Computed values

| crystal | symmetry | case | functional | remark | result |
|---|---|---|---|---|---|
| barium iron tantalate | P4/mmm | - | CHGNet 0.3.0 (machine-learned potential) | not the ground state; without LO-TO splitting | highest Γ-point phonon frequency 616 cm^-1 |
| MnHg | P4/mmm | on the lattice of PdHg | PBEsol | - | bulk modulus B_0 90 GPa |